First-principles data

| crystal | symmetry | case | theory | remark | result |
|---|---|---|---|---|---|
| H_i in a-In-Ga-Mg-O (In:Ga:Mg = 1:1:1) | - | 154-atom sample no. 5, Fermi level at the conduction band minimum, against ½H2 | HISS | a learned potential made the glass; not checked against measurements | formation energy at the most stable site in charge state +1 -0.91 eV; formation energy E_f at the most favorable site for charge -1, with the -1 state restricted to the hydride 0.10 eV; lowest formation energy over all sites for a hydroxyl next to two trapped electrons at charge -1 -0.47 eV |
| amorphous InGaZnO_x (In/Ga/Zn molar ratio 2/1/3) | - | H atom (neighbours Zn at 1.56 Å (which has 3 O); nearest O at 2.53 and 2.81 Å) at an O vacancy holding two H (charge 0; as two H on metals; the missing O was bonded to 3 In and 1 Zn; nearest metals In at 2.0 Å, In at 2.1 Å, Zn at 2.5 Å, In at 2.6 Å and Zn at 3.2 Å) | HSE06 on r2SCAN geometries | such values missed their lab check, which had only other elements; a learned potential made the glass | quadrupolar coupling C_Q(²H) 0.069 MHz; quadrupolar asymmetry parameter ηQ 0.03 |
| a-SiO2 with 1.4 free OH/nm² | - | reaction Si* + 2 B(CH3)3(g) → [2 B in Si's place, with 2 CH3 adsorbed]* + Si(CH3)4(g) at a top Si atom (originally bonded to 4 O), 1.45 nm² cell | RPBE//r2SCAN+rVV10 | not checked against measurements; a state may be metastable; another Si also takes a fifth neighbour, which the equation doesn't show; one patch of a glass that a learned potential made; the site is in a strained three-membered ring; the surface is metastable, as it has a lower form | reaction energy ΔE of the surface conversion -1.74 eV |
| zinc blende gallium phosphide | F-43m, No. 216 | interstitial arsenic atom (As_{i}) | hybrid DFT (HSE06) | a lower state may be missing; the guest may have taken a host atom's site; this method missed its lab check | (+1/0) defect level above the top of the valence band 0.63 eV; (+1/0) defect level below the bottom of the conduction band 1.63 eV |